Compound	System	Functional	Remark	Result
amorphous oxide with a metal composition of In:Ga:Zn = 1:3:2	O atom (bonded to 1 In and 2 Ga; 3.99 Å from the defect) at an O vacancy holding one H (charge +1; as H on metal; the missing O was bonded to 2 In, 1 Ga and 1 Zn; nearest metals In at 2.1 Å, In at 2.2 Å, Ga at 2.2 Å, Zn at 2.6 Å and Zn at 3.6 Å)	DFT (r2SCAN)	such values missed their lab check; a learned potential made the glass	C_Q(¹⁷O) 4.48 MHz; electric-field-gradient (EFG) asymmetry η 0.32
reduced-density amorphous InGaZnO4 (ρ = 5.53 g cm⁻³)	O atom (bonded to 2 In and 2 Zn; 3.37 Å from the defect) at an O vacancy (charge +2; the missing O was bonded to 3 In and 1 Ga; nearest metals In at 1.7 Å, Ga at 2.5 Å, In at 2.5 Å, In at 2.6 Å and Zn at 3.0 Å)	LAK on r²SCAN geometries	such values missed their lab check; a learned potential made the glass; includes a lasting rearrangement of the glass; the sign means little, as η is near 1	C_Q(¹⁷O) 2.22 MHz
amorphous In-Ga-Zn oxide (In:Ga:Zn = 10:1:1)	O atom (bonded to 4 In; to 3 In without the defect; 3.98 Å from the defect) at an O vacancy holding one H (charge -1; as H on metal; the missing O was bonded to 3 In and 1 Zn; nearest metals In at 1.7 Å, In at 2.0 Å, In at 2.3 Å, In at 3.5 Å and In at 3.9 Å)	HSE06 on r²SCAN geometries	such values missed their lab check; a learned potential made the glass; it may ionize in a larger cell; metals trap two of the electrons, and in HSE06 such forms are almost never as stable as charge +1	C_Q(¹⁷O) 2.47 MHz
amorphous In-Ga oxide (In:Ga = 3:1)	O atom (neighbours Ga at 1.98 Å (which has 4 O), In at 2.18 Å (5 O), In at 2.27 Å (4 O), In at 2.53 Å (6 O); 2.58 Å from the defect) at an O vacancy holding one H (charge +1; as H on metal; the missing O was bonded to 1 In and 2 Ga; nearest metals Ga at 2.1 Å, In at 2.3 Å, Ga at 2.7 Å, Ga at 3.3 Å and In at 3.5 Å)	HSE06 on r²SCAN geometries	such values missed their lab check; a learned potential made the glass; the sign means little, as η is near 1	C_Q(¹⁷O) 2.37 MHz; electric-field-gradient (EFG) asymmetry η 0.97
amorphous In-Ga-Zn oxide (In:Ga:Zn = 1:3:6)	O atom (bonded to 1 In, 1 Ga and 2 Zn; 3.13 Å from the defect) at interstitial H (charge -1; as a hydroxyl; nearest metals Zn at 2.5 Å, Zn at 2.6 Å, Zn at 2.7 Å, Ga at 2.8 Å and Ga at 2.8 Å)	DFT (r2SCAN)	such values missed their lab check; a learned potential made the glass; metals trap two of the electrons, and in HSE06 such forms are almost never as stable as charge +1	C_Q(¹⁷O) 3.23 MHz; electric-field-gradient (EFG) asymmetry η 0.43
amorphous Ga-Zn mixed oxide with a molar Ga-to-Zn ratio of 1:1	O atom (bonded to 1 Ga and 2 Zn; 3.10 Å from the defect) at an O vacancy holding one H (charge +1; as H on metal; the missing O was bonded to 2 Ga and 2 Zn; nearest metals Zn at 1.6 Å, Zn at 1.9 Å, Ga at 3.1 Å, Zn at 3.1 Å and Ga at 3.2 Å)	DFT (r2SCAN)	such values missed their lab check; a learned potential made the glass; includes a lasting rearrangement of the glass	C_Q(¹⁷O) 3.97 MHz; electric-field-gradient (EFG) asymmetry η 0.57
amorphous oxide with a metal composition of In:Ga:Zn = 3:1:1	O atom (bonded to 2 In and 1 Zn; 3.41 Å from the defect) at interstitial H (charge -1; as a hydroxyl; nearest metals In at 2.7 Å, In at 2.7 Å, In at 2.9 Å, In at 3.0 Å and Ga at 3.0 Å)	DFT (r2SCAN)	such values missed their lab check; a learned potential made the glass; metals trap two of the electrons, and in HSE06 such forms are almost never as stable as charge +1	C_Q(¹⁷O) 3.62 MHz; electric-field-gradient (EFG) asymmetry η 0.78
amorphous oxide with a metal composition of In:Ga:Zn = 2:2:1	O atom (bonded to 2 In and 1 Ga at 1.86 to 2.16 Å), defect-free, quenched sample 2	DFT (r2SCAN)	such values missed their lab check; a learned potential made the glass	C_Q(¹⁷O) 4.43 MHz; electric-field-gradient (EFG) asymmetry η 0.67
amorphous In-Ga mixed oxide with a molar In-to-Ga ratio of 2:1	O atom (bonded to 2 In and 1 Ga; 3.64 Å from the defect) at an O vacancy holding two H (charge +2; as one H on metal and a hydroxyl; the missing O was bonded to 3 In and 1 Ga; nearest metals In at 2.1 Å, Ga at 2.1 Å, In at 2.4 Å, In at 2.6 Å and In at 3.3 Å)	LAK on r²SCAN geometries	such values missed their lab check; a learned potential made the glass	C_Q(¹⁷O) 4.77 MHz
amorphous oxide with a metal composition of In:Ga:Zn = 4:2:3	O atom (bonded to 3 In; 2.66 Å from the defect) at interstitial H (charge +1; as a hydroxyl; nearest metals Zn at 2.4 Å, In at 2.5 Å, Zn at 2.5 Å, In at 2.6 Å and In at 2.6 Å)	DFT (r2SCAN)	such values missed their lab check; a learned potential made the glass	C_Q(¹⁷O) 6.05 MHz; electric-field-gradient (EFG) asymmetry η 0.22
amorphous form of In2O3	O atom (bonded to 4 In; 3.50 Å from the defect) at interstitial H (charge -1; as H on metal; nearest metals In at 1.8 Å, In at 2.0 Å, In at 2.5 Å, In at 3.3 Å and In at 3.7 Å)	DFT (r2SCAN)	such values missed their lab check; a learned potential made the glass; usually not the lowest form at this charge; the sign means little, as η is near 1	C_Q(¹⁷O) 1.93 MHz; electric-field-gradient (EFG) asymmetry η 0.90
amorphous oxide with a metal composition of In:Ga:Zn = 3:1:2	O atom (bonded to 4 In; 3.48 Å from the defect) at interstitial H (charge +1; as a hydroxyl; nearest metals Zn at 2.3 Å, Zn at 2.4 Å, In at 2.6 Å, In at 2.6 Å and In at 2.8 Å)	DFT (r2SCAN)	such values missed their lab check; a learned potential made the glass	C_Q(¹⁷O) 2.43 MHz; electric-field-gradient (EFG) asymmetry η 0.29
amorphous form of Ga2O3	O atom (bonded to 4 Ga at 1.93 to 2.10 Å), defect-free, quenched sample 3	LAK on r²SCAN geometries	such values missed their lab check; a learned potential made the glass	C_Q(¹⁷O) 3.16 MHz
amorphous oxide with a metal composition of In:Ga:Zn = 5:1:6	O atom (bonded to 2 In and 2 Zn; to 2 In and 1 Zn without the defect; 3.29 Å from the defect) at an O vacancy holding one H (charge -1; as H on metal; the missing O was bonded to 3 In; nearest metals In at 1.9 Å, In at 2.2 Å, In at 2.4 Å, In at 2.5 Å and Ga at 3.6 Å)	HSE06 on r²SCAN geometries	such values missed their lab check; a learned potential made the glass; it may ionize in a larger cell; metals trap two of the electrons, and in HSE06 such forms are almost never as stable as charge +1; includes a lasting rearrangement of the glass	C_Q(¹⁷O) 4.16 MHz
amorphous In-Zn oxide (In:Zn = 1:1)	O atom (bonded to 4 Zn; 3.24 Å from the defect) at interstitial H (charge +1; as a hydroxyl; nearest metals Zn at 2.3 Å, Zn at 2.5 Å, In at 2.6 Å, Zn at 2.9 Å and In at 2.9 Å)	HSE06 on r²SCAN geometries	such values missed their lab check; a learned potential made the glass; the sign means little, as η is near 1	C_Q(¹⁷O) 2.02 MHz
amorphous In-Ga-Zn oxide (In:Ga:Zn = 4:1:1)	O atom (bonded to 2 In, 1 Ga and 1 Zn; 3.59 Å from the defect) at interstitial H (charge +1; as a hydroxyl; nearest metals Ga at 2.4 Å, In at 2.6 Å, In at 2.6 Å, In at 2.9 Å and Ga at 3.2 Å)	HSE06 on r²SCAN geometries	such values missed their lab check; a learned potential made the glass	C_Q(¹⁷O) 2.04 MHz